DFT (r2SCAN) gives cubic NbN (Fm-3m, no. 225) ([1-10] shear on (110) at fixed hydrostatic p = 8 GPa, other σij relaxed, σ and ε taken with respect to the unsheared state at p) (remark: in r2SCAN the structure is unstable, or nearly so, even before it's strained) an enthalpy of deformation (19.2% strain in shear) of 266.1 meV per atom and an enthalpy of deformation (21% strain in shear) of 311.4 meV per atom.

LAK with a full core hole on r²SCAN geometries gives a hydroxyl's O at interstitial H (charge +1) in amorphous In-Zn-O with In:Zn = 1:5 (remark: such values missed their lab check; a learned potential made the glass; some sites include a lasting rearrangement of the glass) a mean O K-edge XAS centroid shift over 27 sites, relative to the same atom in the defect-free structure of 1.08 eV, a shift in the center of gravity of the O K-edge absorption spectrum relative to the same atom in the defect-free structure, lowest value among 27 sites of 0.63 eV, a shift in the center of gravity of the O K-edge absorption spectrum relative to the same atom in the defect-free structure, highest value among 27 sites of 1.49 eV, an O K-edge NEXAFS centroid shift scatter (1σ, N = 27 sites) of 0.24 eV, a mean O K-edge XAS centroid shift for the 6 sites bonded to 1 In and 2 Zn, relative to the same atom in the defect-free structure of 1.16 eV and a shift of the O K-edge absorption centroid relative to the same atom without the defect, mean over the 19 sites bonded to 3 Zn of 1.04 eV.

transition-state theory on PBEsol with r²SCAN+rVV10's prefactor predicts that an In adatom on Ta(110) (remark: the same calculation in r2SCAN+rVV10 missed its lab check on barriers) has a jump rate per path along the easiest diffusion direction at 25 °C of 8.5e+09 s⁻¹, a jump rate per path along the easiest diffusion direction at 100 °C of 2.5e+10 s⁻¹ and a jump rate per path along the easiest diffusion direction at 250 °C of 8.4e+10 s⁻¹.

harmonic transition-state theory on optB88-vdW//rev-vdW-DF2 predicts that Ir(CH2CHCH2)(CO)3* → Ir(CH2CHCH)(CO)3* + H* on Ir(211) precovered with 7.7 CO/nm² (simulation cell of 1.82 nm² in the surface plane) (remark: the same calculation in rev-vdW-DF2 missed its lab check on clean surfaces' barriers; only an estimate, as no saddle converged; may be too fast, as any rise to the separated fragments isn't counted) has a decadic logarithm of the reactive sticking coefficient at 300 °C in the absence of blocking by the layer of 0.0.

harmonic transition-state theory on optB88-vdW//rev-vdW-DF2 predicts that the step in which adsorbed cyclo[C(CH3)(SiCl)CHCHCHCH] gives up Cl to the Si-terminated ZrSi2(021) surface (axes c < a < b), leaving cyclo[C(CH3)(Si)CHCHCHCH]* (remark: the same calculation in rev-vdW-DF2 missed its lab check on barriers) has a log10 of the forward rate coefficient in s⁻¹ at 200 °C of 10.5, a log10 of the forward rate coefficient in s⁻¹ at 300 °C of 11.1, a log10 of the forward rate coefficient in s⁻¹ at 400 °C of 11.5 and a log10 of the site-normalized backward rate constant in s⁻¹ at unit coverages, 300 °C of 2.6.

DFT (r2SCAN) gives Fe segregant at the coincidence interface between Mo(110) and β-Si3N4(0001) (Mo replaced by a solute atom 1.0 Å from the interface, coverage one solute per 1.05 nm², 15 and 2 surface cells matched, relative rotation 19.5°, Si3N4 strained 3.6% and 1.5%) (remark: not checked against measurements; an idealized interface, with no sites tried inside the Si3N4) an energy of the segregated solute minus that of the solute on a substitutional site in bulk Mo of -0.22 eV.

ωB97M-V/SMD//B3LYP-D4 gives the first transition state in the aqueous cleavage of the Si-O bond of Si(OH)2-O in the ring Si(OH)2O(SiH2O)4 (a cluster model of SiO2) by water (helped by NH3) (3 further explicit waters, etchant at 1 mol/L, associative path; at this point: Si-O forms and H transfer) a Si-O Wiberg bond order (bond to the leaving group) of 0.64, an intrinsic atomic orbital (IAO) charge on the Si center of 1.87 e, an intrinsic atomic orbital (IAO) charge of the departing oxygen of -1.02 e and a bond order (Wiberg) of the nascent Si–O bond of 0.39.

r²SCAN-D4/SMD//B3LYP-D4 gives the Si–N bond-breaking reaction between HF and SiF3-N(SiH3)2 (silicon nitride in the cluster approximation) under aqueous conditions (plus 6 explicit H2O, etchant conc. 1 M, proceeding associatively on a path other than the lowest found) (remark: this method missed its lab check; rough, as a constrained structure stands in for a saddle; ωB97M-V's Si-N barriers are far below those from measured etch rates) an activation free energy at 25 °C (largest rise from the reactants or any earlier minimum) of 37.0 kJ mol⁻¹.

DFT (LDA) predicts that wurtzite-type AlN with magnesium substituted on 8.33% and zirconium on 8.33% of the cation sites ((0001) film with εxx = εyy = +2% in the film plane, one Al40Mg4Zr4N48 SQS supercell, all dipoles reversed together via the layered hexagonal structure) (remark: the same calculation in r2SCAN+rVV10 missed its lab check; real films switch at far lower fields) has an intrinsic Ec from the steepest slope of the path (forward) of 17.8 MV/cm and an intrinsic switching field from the maximum slope of the energy path, backward of 17.7 MV/cm.

r²SCAN+rVV10//rev-vdW-DF2 gives solid Ta(iPr-guan)(C5Me5)(NtBu) (P21/c molecular crystal with 4 formula units in the primitive unit cell) (remark: the same calculation in rev-vdW-DF2 missed its lab check on differences between like compounds) a static-lattice sublimation energy of 141.6 kJ mol⁻¹ and a ΔH_sub(298 K) estimated as ΔE_static − 2RT of 136.7 kJ mol⁻¹.

rev-vdW-DF2 predicts that CHC adsorbed on O-precovered Ru(10-15) with 8.9 O atoms per nm² (simulation cell of 1.35 nm² in the surface plane) (remark: the layer rearranges into a higher form than its reference, and a lower one may exist; the search may have missed a lower arrangement of the layer) has a minimum bond length from adsorbed-species carbon to surface ruthenium of 2.03 Å, a C–C bond length in the adsorbate of 1.39 Å and a C–H bond distance in the adsorbate of 1.10 Å.

hybrid DFT (HSE06) predicts that Cr_Ge in rutile GeO2 (P4_2/mnm, no. 136) (charge +1, spin 1/2, about D2h symmetry, nucleus: Ge with 6 O at 1.86 to 1.90 Å, 2.89 Å from the atom with the most spin, mean of 2 alike) (remark: the isotropic part lacks core polarization) has a ⁷³Ge Fermi contact hyperfine interaction of -22.6 MHz and a uniaxial part (A∥ − A_iso)/2 of the Ge-73 hyperfine tensor of -0.76 MHz.

r²SCAN+rVV10 gives one Ar atom in amorphous phase of Ga2O3 (lowest-energy interstitial site of one cell, centre 2.26 Å from the nearest pristine host atom, shortest contact with the host Ar···O 2.68 Å) (remark: not checked against measurements; a learned potential made the glass; bonds of the glass change) a solution energy (relative to the free gas, negative if bound) of 0.95 eV and a zero-point vibrational energy (ZPVE) correction to the solution energy of 0.03 eV.

HISS predicts that an N vacancy near the SiO2/polar-Al0.25Ga0.75N interfaces (5.8 Å into the Al0.25Ga0.75N from interface 2, the N face, (000-1), of Al0.25Ga0.75N against SiO2, at a site bonded to 2 Al + 2 Ga, Fermi level at the VBM of Al0.25Ga0.75N, against N2 molecules) (remark: one site in one model; includes a wider rearrangement of the stack; not checked against measurements) has a ΔHf (q = +2) of 0.43 eV, a ΔHf (q = +1) of 1.59 eV, a ΔHf (q = 0) of 5.43 eV and a ΔHf (q = -1) of 9.40 eV.

DFT (r2SCAN) predicts that the Ge_Y–Si_Y complex in C-type Y2O3 (charge -2, C1 symmetry, local vibrational mode: the 3rd highest of 3, mainly a stretch of O-Si) (remark: its lab check passed, but had no case like this) has a harmonic vibrational wavenumber of 709 cm-1, an ω_harm (defect ²⁸Si → ³⁰Si) of 704 cm-1 and an ω_harm (¹⁶O→¹⁸O, one O at 1.70 Å from defect Si) of 690 cm-1.

rev-vdW-DF2//r²SCAN+rVV10 predicts that the etch step (*Ge)(*GeH)Ge(OH)2 + H2O(g) → (*GeH)Ge(OH)3 + *GeH (H2O breaking the Ge-Ge back bond; once the site has reacted with 1 H2O) on Ge(110), with one H on each top Ge atom (1.36 nm² cell) (remark: not checked against measurements) has an initial-state adsorption energy Ead (negative for binding) of -0.45 eV and a relative energy of the product (separated reactants = 0) of -0.35 eV.